Simulation summary

reactant complex of the gas-phase reaction HfCp2Cl2 + SiH(OSiH3)3 → Hf(Si(OSiH3)3)CpCl2 + CpH, singlet; second reactant: a molecular model of a hydride; surface modeled: silica
functional: PBE0-D3(BJ)//ωB97X-D3(BJ)
remark: not checked against measurements
enthalpy minus the summed enthalpies of the isolated reactants, all at 298 K: -27.8 kJ mol⁻¹

complex of Zr(SiH3)F3 with HF resulting from gas-phase silyl group transfer between ZrF4 and SiH4, singlet
functional: PBE0-D3(BJ)//ωB97X-D3(BJ)
remark: not checked against measurements
enthalpy minus the summed enthalpies of the isolated reactants, all at 298 K: 172.6 kJ mol⁻¹

reactant complex of the gas-phase reaction Hf(CH3O)3Cp + Si(NH2)4 → Hf(NHSi(NH2)3)(CH3O)3 + CpH, singlet; second reactant: a molecular model of an amino group; surface modeled: silicon nitride
functional: ωB97M-V//ωB97X-D3(BJ)
remark: not checked against measurements
enthalpy minus the summed enthalpies of the isolated reactants, all at 298 K: -51.3 kJ mol⁻¹

reactant-side complex (gas-phase insertion, SiH3N(CH3)2 + SiH2 → CH3N(CH3)SiH2SiH3), singlet
functional: r²SCAN-D4//ωB97X-D3(BJ)
remark: not checked against measurements
enthalpy minus the summed enthalpies of the isolated reactants, all at 298 K: -136.0 kJ mol⁻¹

intermediate of the gas-phase ligand exchange Rh(acac)(cod) + Al(CH3)3 → Rh(CH3)(cod) + Al(acac)(CH3)2, singlet, with both the old and the new bonds; acac: acetylacetonate, cod: 1,5-cyclooctadiene
functional: PW6B95-D3(BJ)//ωB97X-D3(BJ)
remark: not checked against measurements
enthalpy minus the summed enthalpies of the isolated reactants, all at 298 K: -88.3 kJ mol⁻¹

an intermediate of the gas-phase oxidative addition MoCp(CO)(NO) + H2 → MoH2Cp(CO)(NO), singlet, with both the old and the new bonds
functional: r²SCAN-D4//ωB97X-D3(BJ) (ωB97X-V for some structures)
remark: not checked against measurements
enthalpy minus the summed enthalpies of the isolated reactants, all at 298 K: -117.2 kJ mol⁻¹

precursor complex in the gas-phase ligand metathesis of Ga(CH3)3 with SiH3N(CH3)2 yielding Ga(N(CH3)2)(CH3)2 and SiH3CH3, singlet
functional: r²SCAN-D4//ωB97X-D3(BJ)
remark: not checked against measurements
enthalpy minus the summed enthalpies of the isolated reactants, all at 298 K: -68.8 kJ mol⁻¹

intermediate of the gas-phase ligand exchange TaCl5 + Al(N(CH3)2)3 → Ta(N(CH3)2)Cl4 + Al(N(CH3)2)2Cl, singlet, with both the old and the new bonds
functional: PBE0-D3(BJ)//ωB97X-D3(BJ)
remark: not checked against measurements
enthalpy minus the summed enthalpies of the isolated reactants, all at 298 K: -146.7 kJ mol⁻¹

product complex for the gas-phase ligand-exchange reaction Zn(C2H5)2 + AlI3 → Zn(C2H5)I + Al(C2H5)I2, singlet
functional: PBE0-D3(BJ)//ωB97X-D3(BJ)
remark: not checked against measurements
enthalpy minus the summed enthalpies of the isolated reactants, all at 298 K: -155.7 kJ mol⁻¹

reactant complex of the gas-phase abstraction Ru(dmbd)(CO)3 + H → Ru(CH3C(CH2)C(CH2)CH2)(CO)3 + H2, doublet; dmbd: 2,3-dimethylbutadiene
functional: ωB97M-V//ωB97X-D3(BJ)
remark: not checked against measurements
enthalpy minus the summed enthalpies of the isolated reactants, all at 298 K: -77.6 kJ mol⁻¹

reactant complex for gas-phase oxidative addition of SiH2Cl2 to Ru(CO)3 to give Ru(SiH2Cl)Cl(CO)3, singlet
functional: PBE0-D3(BJ)//ωB97X-D3(BJ)
remark: not checked against measurements
enthalpy minus the summed enthalpies of the isolated reactants, all at 298 K: -70.5 kJ mol⁻¹

product complex of the gas-phase silylation WH2Cp2 + SiH4 → WH2(SiH3)Cp + CpH, singlet
functional: ωB97M-V//ωB97X-D3(BJ)
remark: not checked against measurements; strong spin-orbit coupling is left out
enthalpy minus the summed enthalpies of the isolated reactants, all at 298 K: -5.0 kJ mol⁻¹

the reactant complex of the gas-phase ligand exchange AlF3 + SiH2Cl2 → AlHF2 + SiHCl2F, singlet
functional: PBE0-D3(BJ)//ωB97X-D3(BJ)
remark: not checked against measurements
enthalpy minus the summed enthalpies of the isolated reactants, all at 298 K: -58.6 kJ mol⁻¹

reactant complex of the gas-phase reaction HfCp2Cl2 + SiH3OH → Hf(OSiH3)CpCl2 + CpH, singlet; second reactant: a molecular model of a lone silanol, in its smallest model; surface modeled: silica
functional: PBE0-D3(BJ)//ωB97X-D3(BJ)
remark: not checked against measurements
enthalpy minus the summed enthalpies of the isolated reactants, all at 298 K: -29.4 kJ mol⁻¹

intermediate in the gas-phase ligand-exchange reaction InCl3 + AlI3 → InCl2I + AlClI2, singlet, with both the old and the new bonds
functional: r²SCAN-D4//ωB97X-D3(BJ)
remark: not checked against measurements
enthalpy minus the summed enthalpies of the isolated reactants, all at 298 K: -125.6 kJ mol⁻¹

reactant complex for gas-phase oxidative addition of HCl to IrCl(CO)2 to give IrHCl2(CO)2, singlet
functional: PW6B95-D3(BJ)//ωB97X-D3(BJ)
remark: not checked against measurements
enthalpy minus the summed enthalpies of the isolated reactants, all at 298 K: -67.3 kJ mol⁻¹

reactant complex of the gas-phase reaction Ru(C2H5)Cp(CO)2 + Si(OH)(OSiH3)3 → RuCp(OH)(CO)2 + Si(OSiH3)3(CH2CH3), singlet; second reactant: a molecular model of a lone silanol; surface modeled: silica
functional: ωB97M-V//ωB97X-D3(BJ)
remark: not checked against measurements
enthalpy minus the summed enthalpies of the isolated reactants, all at 298 K: -29.1 kJ mol⁻¹

intermediate in the gas-phase ligand-exchange reaction Ni(CH2CHCH2)2 + BH3 → NiH(CH2CHCH2) + BH2CH2CHCH2, singlet, with both the old and the new bonds
functional: PW6B95-D3(BJ)//ωB97X-D3(BJ)
remark: not checked against measurements
enthalpy minus the summed enthalpies of the isolated reactants, all at 298 K: -109.8 kJ mol⁻¹

the reactant complex of the gas-phase insertion TaF5 + SiF2 → Ta(SiF3)F4, singlet
functional: PBE0-D3(BJ)//ωB97X-D3(BJ)
remark: not checked against measurements
enthalpy minus the summed enthalpies of the isolated reactants, all at 298 K: -54.7 kJ mol⁻¹

RhCl3···SiCl3 pre-reaction complex for gas-phase abstraction leading to RhCl2 + SiCl4, doublet
functional: PBE0-D3(BJ)//ωB97X-D3(BJ)
remark: not checked against measurements; a ground state's spin is unsure
enthalpy minus the summed enthalpies of the isolated reactants, all at 298 K: -267.4 kJ mol⁻¹

product complex of the gas-phase protolysis RhCp(CO)2 + CH3OH → Rh(CH3O)(CO)2 + CpH, singlet
functional: PBE0-D3(BJ)//ωB97X-D3(BJ)
remark: not checked against measurements
enthalpy minus the summed enthalpies of the isolated reactants, all at 298 K: 77.4 kJ mol⁻¹

intermediate in the gas-phase ligand-exchange reaction WF6 + BCl3 → WClF5 + BCl2F, singlet, with both the old and the new bonds
functional: ωB97M-V//ωB97X-D3(BJ)
remark: not checked against measurements
enthalpy minus the summed enthalpies of the isolated reactants, all at 298 K: 57.3 kJ mol⁻¹

the reactant complex of the gas-phase ligand exchange Rh(CH2CHCH2)3 + AlI3 → Rh(CH2CHCH2)2I + Al(CH2CHCH2)I2, singlet
functional: ωB97M-V//ωB97X-D3(BJ)
remark: not checked against measurements
enthalpy minus the summed enthalpies of the isolated reactants, all at 298 K: -72.0 kJ mol⁻¹

reactant complex of the gas-phase silylation Ni(acac)2 + Si2H6 → Ni(SiH3)(acac) + SiH3OC(CH3)(CHC(CH3)(O)), triplet; acac: acetylacetonate
functional: ωB97M-V//ωB97X-D3(BJ)
remark: not checked against measurements; a ground state's spin is unsure
enthalpy minus the summed enthalpies of the isolated reactants, all at 298 K: -25.2 kJ mol⁻¹